First-principles data

According to r2SCAN meta-GGA, CuAu-type InGaP$_2$ (temperature: 600 K) has a lattice contribution to the thermal conductivity parallel to a of 24 W/(m K), a b-direction phonon thermal conductivity k$_{ph}$ of 24 W/(m K) and a κ$_L$,c of 20 W/(m K).
At the r2SCAN meta-GGA level, hauerite (manganese disulphide) (temperature: 600 K) shows a lattice thermal conductivity (k$_L$) of 2.3 W/(m K), an isotope-pure lattice thermal conductivity (LTC) of 2.3 W/(m K), a lattice contribution to the thermal conductivity with 100 nm grains of 1.9 W/(m K), a lattice contribution to the thermal diffusivity of 1.1 mm²/s, a C$_V$ of 2.18 MJ/(m³ K) and an anharmonic phonon linewidth as a percentage of phonon frequency (weighted by heat capacity) of 5.6.